At the r2SCAN meta-GGA level, the (001) surface of Fe8Co (space group I4/mmm) shows a work function of 3.75 eV.
According to r2SCAN meta-GGA, the (111) surface of ScMgAl2 (space group P4/mmm) has a work function of 3.93 eV.